* GaCo2La (space group No. 51): DFT-PBEsol (remark: the magnetic order is undecided) largest atomic magnetic moment 0.91 Bohr magnetons, μ_0M_s 0.24 T, unsigned degree of spin polarisation at E_F 49 %, ferromagnetic stabilization energy relative to the lowest competing magnetic order 2 meV per magnetic atom
* Fe2TeO6 (space group P42/mnm): r²SCAN+U shear modulus μ 101 GPa, modulus of elasticity in tension 260 GPa
* VMnCuO4(100) surface (space group No. 63): r²SCAN+U surface energy γ 0.67 J/m2
* ZnZr2N (space group No. 194): DFT-r2SCAN magnetization M 0.00 Bohr magnetons per atom